Computed values

orthorhombic Mg2Y3Au3In (Amm2, No. 38), (010) slab, 6.5 Å slab; HSE06; computed VBM–CBM gap 0.00 eV
monoclinic Sb2TeSeBr2 (Pm, No. 6); rVV10; incompressibility 27 GPa
SrSnF6 (Fm-3m), (001) surface, 4.4 Å film; PBEsol; electron affinity (EA) 3.19 eV
monoclinic Cd4ZnSe3S2 (C2, No. 5); Stillinger-Weber (force field); V/N 25.5 Å3/atom
tetragonal In4GaAs5 (I-4, No. 82), (100) slab, 19.0 Å slab; LDA; ionization energy 4.66 eV
two-layer pseudowollastonite (CaSiO3), Cr_Si (site 2 of 2), sublattice concentration 1/6; PBEsol; M_tot per cell 2 μ_B
monoclinic KAuCl2 (C2/m, No. 12), (100) slab, 8.1 Å slab; GAM; electron affinity (EA) 2.85 eV
ZnS (Cm), Si substituting for S (site 4 of 5), 1 in 20; PBEsol (remark: doubtful); M_tot per cell 0.222 μ_B; max. atomic spin moment m_s 0.050 μ_B
trigonal ZrCl (P-3m1, No. 164), nanosheet, thickness of 3 layers; HSE06+D3(BJ); computed VBM–CBM gap 0.00 eV
monoclinic Na2TlAs (P2_1/m, No. 11), H_i^0, 32-atom supercell, elemental reference states; HSE06 (remark: doubtful: it includes the strain energy of another functional's geometry); defect formation enthalpy ΔH_f 0.77 eV
tetragonal CaY2Ru (P4/mmm, No. 123), (110) slab, 9.6 Å slab; r²SCAN; electronic DOS in a window of about ±0.2 eV centered on the Fermi energy 0.930 states/eV per atom
Cu3AsTe4 (Pmn21), (010) surface, 14.3 Å film; PET-OMat-S (machine-learned potential); surface energy per unit area 0.24 J m-2
tetragonal Hg2SiTe4 (I-4, No. 82), Al_Si, sublattice concentration 1/5; PBEsol; ΔE_sub -0.40 eV
monoclinic In3AlGa2P6 (Cm, No. 8); r²SCAN; hole effective mass (harmonic mean over directions) 0.241 m_e; frequency of the highest optical mode at Γ in the computed cell 412.6 1/cm; excess enthalpy over a mechanical mixture of Cm InGaP2 and Cm InAlP2 0.244 meV/atom
HfSSe (P21/m); r²SCAN+D3(BJ); median optical excitation energy 4.327 eV
rhombohedral LiVSe2 (R3m, No. 160), (11-20) slab, 10.1 Å slab; HSE06; mean nearest-neighbor separation 2.423 Å; film thickness (nucleus to nucleus) 9.733 Å; minimum interatomic distance 2.297 Å